Computed values

We ran rev-vdW-DF2 on the reaction RuH2* + H* → RuH* + H2* on Al-terminated RuAl(100) (remark: this method missed its lab check; a stray imaginary mode, so a lower structure may lie near; a lower minimum lies just before the saddle; no saddle was found on the path) and found that its energy of the proposed path's top above the separately adsorbed reactants is 1.20 eV.

When the reaction Ru(EtCp)(dmpd)* + O* → Ru(cyclo[C(CHCH3)CHCHCHCH])(dmpd)* + OH* on Ru(0001) precovered with 5.0 O per nm² (1.59 nm² cell, dmpd: 2,4-dimethylpentadienyl) is calculated with optB88-vdW//rev-vdW-DF2 (remark: the same calculation in rev-vdW-DF2 missed its lab check on clean surfaces' barriers; no saddle, and the path may rise further), the energy of the proposed path's top above the separately adsorbed reactants is 1.51 eV.